orthorhombic YIrGe2 (#71) by DFT-r2SCAN → Y-4d N(E_F) per eV per Y atom 0.38, Ir-5d N(E_F) per eV per Ir atom 0.30, Ge-4s N(E_F) per eV per Ge atom 0.021, Ge-4p N(E_F) per eV per Ge atom 0.18